Simulation summary

Compound  System  Method  Remark  Result
amorphous In-Ga-Zn oxide (In:Ga:Zn = 1:1:4)  Zn atom (bonded to 4 O and 1 H; to 4 O without the defect; 1.79 Å from the defect) at an O vacancy holding two H (charge +2; as one H on metal and a hydroxyl; the missing O was bonded to 4 Zn; nearest metals Zn at 2.0 Å, Zn at 2.3 Å, Zn at 2.3 Å, Zn at 2.3 Å and Zn at 3.5 Å)  r²SCAN  not checked against measurements; a learned potential made the glass; without the cell's charged background, about 0.2 eV higher per unit of positive charge; with the core hole its sign may differ  initial-state Zn 1s binding-energy shift (relative to its element's mean in the defect-free film) 0.76 eV; initial-state Zn 1s binding-energy shift (relative to the same atom without the defect) 0.49 eV
amorphous In-Zn oxide (In:Zn = 1:2)  Zn atom (with a share of the trapped electrons; neighbours O at 1.86, 1.87 and 1.95 Å; nearest metal Zn at 3.09 Å; 2.55 Å from the defect) at an O vacancy (charge 0; the missing O was bonded to 1 In and 3 Zn; nearest metals In at 1.3 Å, Zn at 1.7 Å, Zn at 2.4 Å, Zn at 2.6 Å and Zn at 3.5 Å)  r²SCAN  not checked against measurements; a learned potential made the glass; with the core hole its sign may differ  initial-state Zn 1s binding-energy shift (relative to its element's mean in the defect-free film) 0.44 eV; initial-state Zn 1s binding-energy shift (relative to the same atom without the defect) 0.53 eV
amorphous InGaZnO4 of low density (5.24 g/cm³)  Zn atom (bonded to 3 O; to 4 O without the defect; 2.47 Å from the defect) at an O vacancy holding one H (charge -1; as H on metal; the missing O was bonded to 2 Ga and 2 Zn; nearest metals Ga at 1.8 Å, Zn at 2.5 Å, Ga at 2.9 Å, In at 3.3 Å and Zn at 3.5 Å)  r²SCAN  not checked against measurements; a learned potential made the glass; it may ionize in a larger cell; metals trap two of the electrons, and in HSE06 such forms are almost never as stable as charge +1; includes a lasting rearrangement of the glass; without the cell's charged background, about 0.2 eV higher per unit of positive charge; with the core hole its sign may differ  initial-state Zn 1s binding-energy shift (relative to its element's mean in the defect-free film) 0.84 eV; initial-state Zn 1s binding-energy shift (relative to the same atom without the defect) 0.16 eV
amorphous In-Zn oxide (In:Zn = 1:3)  Zn atom (bonded to 4 O; 2.68 Å from the defect) (the higher in shift of 2 such) at interstitial H (charge +1; as a hydroxyl; nearest metals Zn at 2.5 Å, Zn at 2.5 Å, Zn at 2.5 Å, Zn at 2.6 Å and Zn at 2.7 Å)  r²SCAN  not checked against measurements; a learned potential made the glass; without the cell's charged background, about 0.2 eV higher per unit of positive charge; with the core hole its sign may differ  initial-state Zn 1s binding-energy shift (relative to its element's mean in the defect-free film) 0.43 eV; initial-state Zn 1s binding-energy shift (relative to the same atom without the defect) 0.09 eV
amorphous In-Ga-Zn oxide (In:Ga:Zn = 1:2:1)  Zn atom (neighbours O at 2.06, 2.10, 2.12 and 2.41 Å; H at 1.55 Å; nearest metal In at 2.88 Å; 1.55 Å from the defect) at interstitial H (charge -1; as H on metal; nearest metals Zn at 1.5 Å, Ga at 2.1 Å, In at 3.3 Å, Zn at 3.4 Å and Ga at 3.5 Å)  r²SCAN  not checked against measurements; a learned potential made the glass; usually not the lowest form at this charge; includes a lasting rearrangement of the glass; without the cell's charged background, about 0.2 eV higher per unit of positive charge; with the core hole its sign may differ  initial-state Zn 1s binding-energy shift (relative to its element's mean in the defect-free film) 0.47 eV; initial-state Zn 1s binding-energy shift (relative to the same atom without the defect) 0.31 eV
In-Zn-O in the amorphous phase (In:Zn at. ratio 1:5)  Zn atom (bonded to 4 O; 3.57 Å from the defect) at interstitial H (charge -1; as H on metal; nearest metals Zn at 1.7 Å, Zn at 1.9 Å, Zn at 2.3 Å, Zn at 2.6 Å and Zn at 3.1 Å)  r²SCAN  not checked against measurements; a learned potential made the glass; usually not the lowest form at this charge; without the cell's charged background, about 0.2 eV higher per unit of positive charge; with the core hole its sign may differ  initial-state Zn 1s binding-energy shift (relative to its element's mean in the defect-free film) -0.23 eV; initial-state Zn 1s binding-energy shift (relative to the same atom without the defect) -0.10 eV
In-Zn-O in the amorphous phase (In:Zn at. ratio 2:1)  Zn atom (bonded to 5 O; 3.29 Å from the defect) at an O vacancy holding one H (charge +1; as H on metal; the missing O was bonded to 2 In and 2 Zn; nearest metals In at 2.1 Å, Zn at 2.2 Å, Zn at 2.6 Å, In at 2.6 Å and Zn at 3.3 Å)  r²SCAN  not checked against measurements; a learned potential made the glass; without the cell's charged background, about 0.2 eV higher per unit of positive charge; with the core hole its sign may differ  initial-state Zn 1s binding-energy shift (relative to its element's mean in the defect-free film) -0.41 eV; initial-state Zn 1s binding-energy shift (relative to the same atom without the defect) 0.06 eV
a-InGaZnO (In:Ga:Zn = 1:3:6)  Zn atom (neighbours O at 1.92, 1.96, 2.00 and 2.27 Å; nearest metal Zn at 2.83 Å), defect-free, melt-quenched sample 1  r²SCAN  not checked against measurements; a learned potential made the glass  initial-state Zn 1s binding-energy shift (relative to its element's mean in the defect-free film) 0.61 eV
a-InGaZnO (In:Ga:Zn = 2:1:1)  Zn atom (bonded to 5 O; 3.15 Å from the defect) at an O vacancy (charge +2; the missing O was bonded to 3 In and 1 Zn; nearest metals In at 2.1 Å, In at 2.4 Å, Zn at 2.5 Å, In at 2.8 Å and Zn at 3.1 Å)  r²SCAN  not checked against measurements; a learned potential made the glass; includes a lasting rearrangement of the glass; without the cell's charged background, about 0.2 eV higher per unit of positive charge; with the core hole its sign may differ  initial-state Zn 1s binding-energy shift (relative to its element's mean in the defect-free film) -0.03 eV; initial-state Zn 1s binding-energy shift (relative to the same atom without the defect) -0.05 eV
a-InGaZnO (In:Ga:Zn = 5:1:3)  Zn atom (bonded to 4 O; 2.33 Å from the defect) at interstitial H (charge -1; as H on metal; nearest metals In at 1.8 Å, In at 2.1 Å, Zn at 2.3 Å, In at 3.2 Å and In at 3.3 Å)  r²SCAN  not checked against measurements; a learned potential made the glass; usually not the lowest form at this charge; includes a lasting rearrangement of the glass; without the cell's charged background, about 0.2 eV higher per unit of positive charge; with the core hole its sign may differ  initial-state Zn 1s binding-energy shift (relative to its element's mean in the defect-free film) -0.23 eV; initial-state Zn 1s binding-energy shift (relative to the same atom without the defect) 0.15 eV
a-InGaZnO (In:Ga:Zn = 2:1:2)  Zn atom (bonded to 3 O and 1 H; to 4 O without the defect; 1.73 Å from the defect) at an O vacancy holding two H (charge +2; as one H on metal and a hydroxyl; the missing O was bonded to 1 In, 1 Ga and 2 Zn; nearest metals Zn at 1.8 Å, Zn at 2.0 Å, Ga at 2.2 Å, In at 2.9 Å and Zn at 3.3 Å)  r²SCAN  not checked against measurements; a learned potential made the glass; without the cell's charged background, about 0.2 eV higher per unit of positive charge; with the core hole its sign may differ  initial-state Zn 1s binding-energy shift (relative to its element's mean in the defect-free film) 0.83 eV; initial-state Zn 1s binding-energy shift (relative to the same atom without the defect) 0.80 eV
amorphous In-Ga-Zn oxide (In:Ga:Zn = 1:3:2)  Zn atom (neighbours O at 1.91, 1.94, 1.96 and 2.32 Å; nearest metal Ga at 2.82 Å; 2.35 Å from the defect) at interstitial H (charge +1; as a hydroxyl; nearest metals Zn at 2.4 Å, Zn at 2.5 Å, Ga at 2.6 Å, Zn at 2.7 Å and In at 2.7 Å)  r²SCAN  not checked against measurements; a learned potential made the glass; without the cell's charged background, about 0.2 eV higher per unit of positive charge; with the core hole its sign may differ  initial-state Zn 1s binding-energy shift (relative to its element's mean in the defect-free film) 0.72 eV; initial-state Zn 1s binding-energy shift (relative to the same atom without the defect) 0.57 eV
Ga-Zn-O in the amorphous phase (Ga:Zn at. ratio 1:2)  Zn atom (bonded to 5 O; to 4 O without the defect; 2.42 Å from the defect) at an O vacancy holding two H (charge 0; as two H on metals; the missing O was bonded to 2 Ga and 1 Zn; nearest metals Ga at 1.8 Å, Zn at 2.0 Å, Zn at 2.5 Å, Zn at 2.6 Å and Zn at 3.5 Å)  r²SCAN  not checked against measurements; a learned potential made the glass; includes a lasting rearrangement of the glass; with the core hole its sign may differ  initial-state Zn 1s binding-energy shift (relative to its element's mean in the defect-free film) -0.12 eV; initial-state Zn 1s binding-energy shift (relative to the same atom without the defect) -0.17 eV
a-InGaZnO (In:Ga:Zn = 3:1:1)  Zn atom (bonded to 4 O; to 5 O without the defect; 2.22 Å from the defect) at an O vacancy holding one H (charge +1; as H on metal; the missing O was bonded to 1 In and 3 Zn; nearest metals In at 2.0 Å, Zn at 2.1 Å, Zn at 2.2 Å, Zn at 2.7 Å and Zn at 3.2 Å)  r²SCAN  not checked against measurements; a learned potential made the glass; without the cell's charged background, about 0.2 eV higher per unit of positive charge; with the core hole its sign may differ  initial-state Zn 1s binding-energy shift (relative to its element's mean in the defect-free film) 0.50 eV; initial-state Zn 1s binding-energy shift (relative to the same atom without the defect) 0.46 eV
amorphous In-Ga-Zn oxide (In:Ga:Zn = 1:1:2)  Zn atom (bonded to 4 O; 3.41 Å from the defect) at an O vacancy holding two H (charge +2; as one H on metal and a hydroxyl; the missing O was bonded to 3 In and 1 Zn; nearest metals Zn at 1.9 Å, In at 2.0 Å, In at 2.3 Å, In at 2.9 Å and Zn at 3.7 Å)  r²SCAN  not checked against measurements; a learned potential made the glass; without the cell's charged background, about 0.2 eV higher per unit of positive charge; with the core hole its sign may differ  initial-state Zn 1s binding-energy shift (relative to its element's mean in the defect-free film) 0.12 eV; initial-state Zn 1s binding-energy shift (relative to the same atom without the defect) 0.15 eV
amorphous In-Ga-Zn oxide (In:Ga:Zn = 2:2:1)  Zn atom (with a share of the trapped electrons; neighbours O at 2.03, 2.10 and 2.18 Å; nearest metal Ga at 2.50 Å; 4.5 Å from the defect) at interstitial H (charge -1; as a hydroxyl; nearest metals Zn at 2.5 Å, In at 2.7 Å, In at 2.8 Å, Ga at 2.9 Å and Zn at 2.9 Å)  r²SCAN  not checked against measurements; a learned potential made the glass; it may ionize in a larger cell; metals trap two of the electrons, and in HSE06 such forms are almost never as stable as charge +1; includes a lasting rearrangement of the glass; without the cell's charged background, about 0.2 eV higher per unit of positive charge; with the core hole its sign may differ  initial-state Zn 1s binding-energy shift (relative to its element's mean in the defect-free film) 0.43 eV; initial-state Zn 1s binding-energy shift (relative to the same atom without the defect) 0.57 eV